Computed values

DFT-LDA run on zinc-blende tungsten mononitride finished: calculated energy band gap = 0.00 eV
HSEsol run on C10H6Se2 (space group P-1), -1% biaxial strain in the (001) plane finished: calculated energy band gap = 3.02 eV